First-principles data

Calculations on Ca3Ag2Zn7 (space group R-3m) with DFT (r2SCAN) yield a formation energy per atom of -0.26 eV/atom.